Compound  Symmetry  System  Functional  Result
GdSnI8O23Cl  P1  -  r2SCAN+rVV10  volume 16.3 Å³ per atom
jeppeite (potassium hexatitanate)  C2/m  (010) face  DFT (r2SCAN)  surface energy 0.83 J/m²